First-principles data

Within SevenNet-0 (machine-learned potential), tetragonal silver selenogallate in P4$_{2}$/m, tetragonal is found to have an elastic constant C44 of 1.04 GPa, a Poisson's ratio (Hill average) of 0.282, a longitudinal speed of sound in a polycrystal of 1.623 km/s, a transverse speed of sound in a polycrystal of 0.895 km/s and an elastic Debye temperature of 90.59 K. As measured, AgGaSe2 (chalcopyrite, I-42d) has a Debye temperature of 156 K.
Within DFT-LDA, LiTaPtZn in F-43m is found to have an elastic constant C44 of 136.8 GPa, a Poisson's ratio (Hill average) of 0.308, a longitudinal speed of sound in a polycrystal of 4.684 km/s, a transverse speed of sound in a polycrystal of 2.469 km/s and an elastic Debye temperature of 342.1 K.
CaSrZn2Sn2 in P-3m1 was studied in PET-OMat-S (machine-learned potential), where its elastic constant C44 equals 28.82 GPa, its Poisson's ratio (Hill average) equals 0.199, its longitudinal speed of sound in a polycrystal equals 3.901 km/s, its transverse speed of sound in a polycrystal equals 2.392 km/s and its elastic Debye temperature equals 263.0 K.
Within DFT (PBEsol), tetragonal In$_{8}$N$_{7}$Sb in P-4m2, tetragonal is found to have an elastic constant C44 of 57.66 GPa, a Poisson's ratio (Hill average) of 0.338, a Vickers hardness (empirical estimate) of 6.075 GPa, a longitudinal speed of sound in a polycrystal of 4.899 km/s, a transverse speed of sound in a polycrystal of 2.423 km/s and an elastic Debye temperature of 313.5 K.
tetragonal Cu$_{2}$Al in I4/mmm, tetragonal (at the lattice parameters of Ni$_{2}$Al) was studied in SOGGA11, where its elastic constant C44 equals 124.5 GPa.
tetragonal SrLa$_{3}$Mg$_{4}$ in P4/mmm, tetragonal was studied in PET-OMat-S (machine-learned potential), where its elastic constant C44 equals 27.77 GPa, its Poisson's ratio (Hill average) equals 0.283, its longitudinal speed of sound in a polycrystal equals 3.556 km/s, its transverse speed of sound in a polycrystal equals 1.958 km/s and its elastic Debye temperature equals 203.7 K.
Within MACE-MPA-0 (machine-learned potential), trigonal Zr$_{2}$SeS in P-3m1, trigonal is found to have an elastic constant C44 of 124.8 GPa, a Poisson's ratio (Hill average) of 0.263, a longitudinal speed of sound in a polycrystal of 6.421 km/s, a transverse speed of sound in a polycrystal of 3.639 km/s and an elastic Debye temperature of 452.2 K.
Within SevenNet-0 (machine-learned potential), hexagonal Ti$_{4}$CdC$_{2}$As in P-6m2, hexagonal is found to have an elastic constant C44 of 53.93 GPa, a Poisson's ratio (Hill average) of 0.313, a longitudinal speed of sound in a polycrystal of 5.766 km/s, a transverse speed of sound in a polycrystal of 3.007 km/s and an elastic Debye temperature of 411.0 K.
Within GFN1-xTB (tight binding), tetragonal In$_{4}$GaN$_{5}$ in I4/m, tetragonal is found to have an elastic constant C44 of 50.98 GPa, a Poisson's ratio (Hill average) of 0.254, a longitudinal speed of sound in a polycrystal of 5.376 km/s, a transverse speed of sound in a polycrystal of 3.089 km/s and an elastic Debye temperature of 427.8 K.
tetragonal Fe$_{2}$Ni$_{5}$Zn in I4/mmm, tetragonal was studied in MACE-MPA-0 (machine-learned potential), where its elastic constant C44 equals 110.5 GPa, its Poisson's ratio (Hill average) equals 0.310, its longitudinal speed of sound in a polycrystal equals 5.617 km/s, its transverse speed of sound in a polycrystal equals 2.949 km/s and its elastic Debye temperature equals 435.1 K.
rhombohedral Co$_{2}$NiAl$_{2}$ in R3m, rhombohedral was studied in PET-OMat-S (machine-learned potential), where its elastic constant C44 equals 64.36 GPa, its Poisson's ratio (Hill average) equals 0.321, its longitudinal speed of sound in a polycrystal equals 6.110 km/s, its transverse speed of sound in a polycrystal equals 3.136 km/s and its elastic Debye temperature equals 459.8 K.
Ta2TiCo9 in R3m was studied in EAM (force field), where its elastic constant C44 equals 59.05 GPa, its Poisson's ratio (Hill average) equals 0.343, its longitudinal speed of sound in a polycrystal equals 5.213 km/s, its transverse speed of sound in a polycrystal equals 2.550 km/s and its elastic Debye temperature equals 368.5 K.